{"compound": "beta-trisilicon tetranitride", "space_group": "P63/m, no. 176", "system": "complex formed by a P-on-Si substitution and H in an interstitial position, charge +1, spin 1/2, about C1 symmetry, nucleus: N with 3 Si at 1.73 to 1.75 Å, 2.75 Å from the atom with the most spin", "method": "r2SCAN on HSE06 geometries", "remark": "this charge is never the stable one", "¹⁴N nuclear quadrupole coupling constant [MHz]": -2.31, "net unpaired spin inside the atomic Voronoi polyhedron [electrons]": 0.013}